| formula | space group | method | result |
|---|---|---|---|
| Na3CrV3S8 | R3m | DFT-r2SCAN | Cr local moment 2.78 μ_B; V local moment 1.58 μ_B |
| Ti-Pd-Cu compound TiPd6Cu | P4/mmm | DFT-r2SCAN | principal component of the electric field gradient at the titanium site -1.17 ×10²¹ V/m²; EFG asymmetry parameter η at the Ti site 0.00; unsigned quadrupole coupling constant (QCC) of Ti 6.98 MHz; position of the highest-frequency peak in the titanium NQR spectrum 1.50 MHz; principal component of the electric field gradient at the copper site -0.23 ×10²¹ V/m²; EFG asymmetry parameter η at the Cu site 0.00 |